First-principles data

At the PBE0@PBE level, NaAgCl<sub>2</sub> (P4/mmm, no. 123) (under biaxial strain of +0.8% in the (110) plane) shows a calculated smallest direct gap of 5.540 eV.

At the WC level, Fe2PBr (R-3m) shows a magnetization M of 0.49 Bohr magnetons per atom.

At the PBE+D3 level, CsPbI<sub>3</sub> (Pm-3m, no. 221) shows a calculated bandgap energy of 1.20 eV.

According to DFT-PBEsol, ordered PtNiSi<sub>0.5</sub>Ge<sub>1.5</sub> (Pm, no. 6) has a mean atomic volume of 14.4 Å³/atom.